DFT results

r2SCAN on HSE06 geometries gives a calcium–nitrogen defect pair (Ca_Hf–N_O) in monoclinic hafnium dioxide (charge 0, spin 1/2, on the O site with 3 Hf at a mean 2.08 Å, about C1 symmetry, nucleus: Hf with 6 O at 2.05 to 2.25 Å and 1 N at 2.40 Å, 2.4 Å from the atom with the most spin) a ∫(ρ↑ − ρ↓) dV over the atom's Voronoi cell of 0.004 electrons.